First-principles data

lithium segregated at the Cu(111)∥Ru(0001) coincidence interface, most stable site, 1 solute atom per 0.72 nm² of interface area, commensurate at 13:12 surface cells, rotation 16.1°, ε(Ru) = -2.7% and -2.7%
functional: r2SCAN
remark: an idealized interface, with no sites tried inside the Ru
shortest Li-Cu distance from the solute: 2.45 Å
shortest Li-Ru distance from the solute: 2.46 Å
Bader charge of solute Li: 0.84 e
Voronoi volume of the Li solute: 12.4 Å^3

amorphous In-Zn-O with In:Zn = 5:1, In atom (bonded to 5 O and 1 H; to 5 O without the defect; 2.33 Å from the defect) at interstitial H (charge -1; as H on metal; nearest metals In at 1.9 Å, In at 1.9 Å, In at 2.3 Å, In at 3.0 Å and Zn at 3.6 Å)
functional: LAK on r2SCAN geometries
remark: such values missed their lab check, which had only other elements; a learned potential made the glass; usually not the lowest form at this charge
¹¹⁵In quadrupolar coupling constant C_Q: -313 MHz

wurtzite GaN (P63mc), interstitial Mo, charge +1, spin 1/2, about C3v symmetry, nucleus: Ga with 4 N at 1.92 to 1.95 Å, 4.13 Å from the atom with the most spin, mean of 3 alike
functional: HSE06
remark: the isotropic part lacks core polarization
⁶⁹Ga isotropic hyperfine coupling: -6.89 MHz
anisotropic part (A∥ − a_iso)/2 of the ⁶⁹Ga hyperfine interaction: 0.85 MHz

zinc-blende GaAs (F-43m), S on As's site next to Si on Ga's site, charge 0, C3v symmetry, local vibrational mode: the 2nd highest of 3, shared by the defect's S and Si, 2-fold degenerate
functional: r2SCAN
vibrational frequency in the harmonic approximation: 322 cm^-1
ω_harm (64-site cell, 1 k-point): 325 cm^-1
harmonic wavenumber ω for the ³⁴S-labeled defect (³⁴S replacing its own ³²S): 318 cm^-1
harmonic LVM frequency ω with ³⁰Si instead of ²⁸Si as the defect Si atom: 315 cm^-1

amorphous In-Ga-Zn-O (In:Ga:Zn = 4:1:1), O atom (bonded to 3 In and 1 Zn at 2.05 to 2.32 Å), quenched structure 7, no defects
functional: r2SCAN
remark: such values missed their lab check; a learned potential made the glass
oxygen-17 quadrupolar coupling C_Q: -1.56 MHz
EFG tensor asymmetry: 0.67

m-zirconia, substitutional beryllium impurity at the zirconium site, net magnetization 0 μB (q = 0), 1 μB (q = -1), metastable geometry for q = 0
functional: HISS
remark: it has rearranged away from the named sites; the same atoms are lower as another defect; one charge is never the lowest (negative U); this method missed its lab check
(0/-1) CTL above the VBM: 1.86 eV
(0/-1) CTL below the CBM: 4.28 eV

hydroxylated w-ZnO(0001) with a bridging OH coverage of 5.6 nm⁻², Hf atom (bonded to 4 Cl, and to O of the surface) of intact adsorbed HfCl4, areal coverage of 0.92 per square nanometer
functional: r2SCAN ΔSCF on r2SCAN+rVV10 geometries
remark: not checked against measurements; the slab has an unscreened polarization field; a bond of the surface opens; less sure for a transition metal in a compound
initial-state Hf 4f7/2 chemical shift referenced to Hf bonded to 4 Cl atoms in the free HfCl4 molecule: -2.88 eV

amorphous In-Zn-O with In:Zn = 2:1, Zn atom (bonded to 4 O; 3.36 Å from the defect) at an O vacancy (charge +2; the missing O was bonded to 2 In and 1 Zn; nearest metals In at 2.1 Å, Zn at 2.4 Å, In at 3.0 Å, Zn at 3.0 Å and In at 3.2 Å)
functional: r2SCAN
remark: not checked against measurements; a learned potential made the glass; includes a lasting rearrangement of the glass; without the cell's charged background, about 0.2 eV higher per unit of positive charge; with the core hole its sign may differ
initial-state Zn 1s core-level binding energy shift relative to the Zn average in the defect-free film: -0.15 eV
initial-state contribution to the Zn 1s binding energy shift, referenced to the same atom with no defect present: -0.13 eV